Computed values

At the PBEsol level, a nitrogen dopant on an oxygen site (N_O) (3-fold site) in BaHfV2O8 [#164] (x_N = 12.5%) shows a total spin magnetic moment of the cell of 1 μ_B and a maximum site-projected spin moment of 0.513 μ_B.

According to PBEsol, a manganese dopant on an iron site (Mn_Fe) in a sheet of FeNiTe (1 out of 8) (remark: doubtful) has a total spin magnetic moment of the cell of 20.05 μ_B.

According to PBEsol, Ru substituting for Zr in monoclinic ZrO2 [P21/c] (1 in 8) has a total spin magnetic moment of the cell of 2 μ_B and a maximum site-projected spin moment of 1.170 μ_B.

According to r²SCAN+D4, an aluminum dopant on a cadmium site (Al_Cd) in CsCdBiBr6 [#149] (1 out of 6) has a total spin magnetic moment of the cell of 1 μ_B and a maximum site-projected spin moment of 0.148 μ_B.

At the r2SCAN level, an antimony dopant on a sulfur site (Sb_S) (next to 1 S) in BaPd2S4 [#11] (1 out of 16) shows a total spin magnetic moment of the cell of 1 μ_B and a maximum site-projected spin moment of 0.249 μ_B.

According to r2SCAN, a hafnium dopant on a tantalum site (Hf_Ta) (site 2 of 3) in Ti3Ta3V2C4 [#156] (1 out of 12) (remark: doubtful) has a total spin magnetic moment of the cell of 14.96 μ_B.

At the TASK level, a cadmium dopant on a gallium site (Cd_Ga) (4-fold site) in Ca2Ga2O5 [#46] (x_Cd = 25%) (remark: doubtful) shows a total spin magnetic moment of the cell of 1 μ_B.

According to r2SCAN, a gallium dopant on a zinc site (Ga_Zn) (site 2 of 2) in MnZn3Te4 [#111] (1 out of 12) (remark: doubtful: the moment doesn't fit the electron count, so bands are partly filled on this k-mesh) has a total spin magnetic moment of the cell of 0.778 μ_B and a maximum site-projected spin moment of 4.484 μ_B.